First-principles data

Crystal; System; Functional; Result
gaseous Nb(NMe2)4; name: tetrakis(dimethylamido)niobium; ωB97X-D3(BJ); ZPE 8.923 eV
gaseous NbH5; name: niobium pentahydride; ωB97X-D3(BJ); "ZPE 0.848 eV; lowest normal-mode frequency (harmonic) 156 cm-1; highest harmonic vibrational frequency 1965 cm-1"